Simulation summary

With r2SCAN+D3(BJ), we obtain for a 2D slab of ordered ZrS0.5Se0.5Te in Pm (3 layers) a mean distance to the nearest neighbour of 2.696 Å, a height between the outermost atoms of 16.25 Å and a mean spacing of the layers of 6.445 Å.

With DFT-HSE06, we obtain for the ordered PbSe0.5Te0.5 (100) surface in Pmmn (8.8 Å film) a mean distance to the nearest neighbour of 2.904 Å, a distance between the film's outermost nuclei of 6.985 Å and a shortest distance between two atoms of 2.841 Å.

Calculations on the Fe2Co3 (0001) surface in R-3m (8.1 Å film) with DFT-PBEsol yield a mean distance to the nearest neighbour of 2.327 Å, a distance between the film's outermost nuclei of 6.918 Å and a shortest distance between two atoms of 2.250 Å.

With DFT-r2SCAN, we obtain for the TaNb2Mn3 (110) surface in P4/mmm (8.6 Å film) a mean distance to the nearest neighbour of 2.634 Å, a distance between the film's outermost nuclei of 6.671 Å and a shortest distance between two atoms of 2.621 Å.